Computed values

formula & space group & system & functional & remark & result \\
\hline
Ti₆InSn & Amm2 & (001) facet, terminated by In over Ti and, on the other side, terminated by Sn over Ti & r²SCAN & - & average surface formation energy 1.60 J/m^2; azimuthally averaged mean surface stress (tensile > 0) 1.0 N/m \\
Ba₃AlO₅ & I4/mcm & (101) facet, terminated by O over O and Ba and, on the other side, terminated by O over Ba & r²SCAN & - & average surface formation energy 0.64 J/m^2; azimuthally averaged mean surface stress (tensile > 0) 0.3 N/m \\
vysotskite (palladium(II) sulfide) & P4₂/m & (100) facet, terminated by Pd over 2 S and, on the other side, terminated by 2 S over 3 Pd & r²SCAN & - & average surface formation energy 1.15 J/m^2; azimuthally averaged mean surface stress (tensile > 0) 0.4 N/m \\
CaIrIn₂Ga₂ & Pmma & (100) facet, terminated by half a plane of In over Ga and, on the other side, terminated by half a plane of In over CaIrGa & r²SCAN & - & average surface formation energy 1.23 J/m^2; azimuthally averaged mean surface stress (tensile > 0) 0.4 N/m \\
Ti₆Ga₂O & Fm-3m & (100) facet, terminated by Ti₄O over Ti₂Ga₂ and, on the other side, terminated by Ti₂Ga₂ over Ti₄O & r²SCAN & - & average surface formation energy 1.94 J/m^2; azimuthally averaged mean surface stress (tensile > 0) 2.8 N/m \\
SrAuZn₂Al & Imm2 & (011) facet, terminated by Sr over Al and, on the other side, terminated by Zn over Zn and Au & r²SCAN & - & average surface formation energy 0.99 J/m^2; azimuthally averaged mean surface stress (tensile > 0) -0.3 N/m \\
H-type lanthanum pyrosilicate & - & (001) facet, terminated by O over LaO₃ and, on the other side, terminated by O over O and LaO₂ & r²SCAN & - & average surface formation energy 0.78 J/m^2; energy of occupied surface states above the valence band maximum 0.46 eV; energy of the lowest unoccupied surface state below the CBM 0.36 eV; azimuthally averaged mean surface stress (tensile > 0) 0.9 N/m \\
A15 trimolybdenum silicide & - & (100) facet, terminated by Mo₂Si over Mo and, on the other side, terminated by Mo over Mo₂Si & r²SCAN & - & average surface formation energy 2.82 J/m^2; azimuthally averaged mean surface stress (tensile > 0) 2.6 N/m \\
HfMo₂ & Fd-3m & (100) facet, terminated by Hf over 2 Mo and, on the other side, terminated by 2 Mo over Hf & r²SCAN & - & average surface formation energy 3.05 J/m^2; azimuthally averaged mean surface stress (tensile > 0) 2.6 N/m \\
Y₂NiPt₃Ge₄ & P-4m2 & (001) facet, terminated by Y over Ge and, on the other side, terminated by Pt over 2 Ge & r²SCAN & - & average surface formation energy 1.59 J/m^2; azimuthally averaged mean surface stress (tensile > 0) -0.1 N/m \\
Sc₂MnRh₅B₂ & P4/mbm & (210) facet, terminated by ScRh₂ (out of Sc₂MnRh₃) over Sc and, on the other side, terminated by ScMnRh (out of Sc₂MnRh₃) over Sc & r²SCAN & - & average surface formation energy 2.26 J/m^2; azimuthally averaged mean surface stress (tensile > 0) 1.5 N/m \\
BaHg & Pm-3m & (111) facet, terminated by Hg over Ba and, on the other side, terminated by Ba over Hg & r²SCAN & - & average surface formation energy 0.52 J/m^2; azimuthally averaged mean surface stress (tensile > 0) 0.5 N/m \\
ordered LaCuGe₀.₅Si₀.₅ & P-6m2 & (0001) facet, terminated by half a plane of La over CuSi and, on the other side, terminated by half a plane of La over CuGe & r²SCAN & - & average surface formation energy 1.37 J/m^2; azimuthally averaged mean surface stress (tensile > 0) 0.5 N/m \\
molybdenum dinitride & P-6m2 & (10-10) facet, terminated by Mo over 2 N and, on the other side, terminated by 2 N over Mo & r²SCAN & - & average surface formation energy 2.82 J/m^2; azimuthally averaged mean surface stress (tensile > 0) 2.3 N/m \\
Ag₂CuFeF₇ & C2/c & (001) facet, terminated by half a plane of F over F and F & r²SCAN+U & - & average surface formation energy 0.36 J/m^2; energy of occupied surface states above the valence band maximum 0.19 eV; energy of the lowest unoccupied surface state below the CBM 0.16 eV; azimuthally averaged mean surface stress (tensile > 0) 0.6 N/m \\
LaPt₃Al₂ & P6/mmm & (11-21) facet, terminated by LaPt₂Al₂ over Pt and, on the other side, terminated by Pt over LaPt₂Al₂ & r²SCAN & - & average surface formation energy 1.42 J/m^2; azimuthally averaged mean surface stress (tensile > 0) 1.8 N/m \\
Li₂Nd₂Ge₃ & Cmcm & (010) facet, terminated by half a plane of Nd over 2 Li and, on the other side, terminated by half a plane of Nd over 2 Ge & r²SCAN & - & average surface formation energy 1.09 J/m^2; azimuthally averaged mean surface stress (tensile > 0) 0.8 N/m \\
CuAg5 & P4/mmm & (001) surface, ending in Ag over Ag, Ag and Cu and, on the other side, ending in Ag over Ag and Cu & r²SCAN & - & average surface formation energy 1.01 J/m^2; azimuthally averaged mean surface stress (tensile > 0) 1.2 N/m \\
Nb3In & Pm-3n & (110) surface, ending in half a plane of Nb over In and, on the other side, ending in half a plane of Nb over Nb and Nb & r²SCAN & - & average surface formation energy 2.08 J/m^2; azimuthally averaged mean surface stress (tensile > 0) 1.5 N/m \\
Fe₃Co₄Si & I4/mmm & (101) facet, terminated by half a plane of Co over Si and, on the other side, terminated by half a plane of Co over Fe, Co, Fe, Co and Fe & r²SCAN & - & average surface formation energy 2.76 J/m^2; azimuthally averaged mean surface stress (tensile > 0) 2.4 N/m \\
TaNb₂Ir & P4₂/mmc & (100) facet, terminated by half a plane of Nb over Ta₂Ir and, on the other side, terminated by half a plane of Nb over Nb₂Ir & r²SCAN & - & average surface formation energy 2.91 J/m^2; azimuthally averaged mean surface stress (tensile > 0) 3.1 N/m \\
Cu₂HgGeSeS₃ & Cm & (11-1) facet, terminated by half a plane of Hg over S and Cu & r²SCAN & - & average surface formation energy 0.44 J/m^2; azimuthally averaged mean surface stress (tensile > 0) -0.4 N/m \\
Cs3AlP2 & P21/c & (100) surface, ending in Cs over Cs & r²SCAN+rVV10 & The ionisation energy lies outside the usual range, so it may be wrong & average surface formation energy 0.33 J/m^2; energy of the lowest unoccupied surface state below the CBM 0.37 eV; azimuthally averaged mean surface stress (tensile > 0) 0.3 N/m \\
Y₅Al & P4/mmm & (100) facet, terminated by Y₂Al over 3 Y and, on the other side, terminated by 3 Y over Y₂Al & r²SCAN & - & average surface formation energy 1.16 J/m^2; azimuthally averaged mean surface stress (tensile > 0) 0.9 N/m \\